First-principles data

r2SCAN predicts that Mg2Ir2B in Immm has an average Bader charge of Mg of 1.60 e, an average Bader charge of Ir of -1.65 e and an average Bader charge of B of 0.11 e.

r2SCAN gives tetragonal YMg₄S₅ in I4/mmm a σ_abs/V for a small spherical nanoparticle in water at λ = 400–700 nm of 4.4 μm²/μm³ and a σ_abs/V for a small spherical nanoparticle in water at λ = 700–1350 nm of 20 μm²/μm³.

r2SCAN+rVV10 predicts that Bi3O2Se3 in I4/mmm has a hole effective mass in the ab plane of 0.73 m₀.

r2SCAN+rVV10 predicts that C8H10CdK2N2 in C2/c has a modulus of rigidity of 5.4 GPa, a Young modulus of 13.8 GPa, a lateral contraction ratio ν of 0.29, a density ρ of 1.74 g/cc, a modulus of hydrostatic compression of 10.6 GPa and a universal anisotropy of 0.61.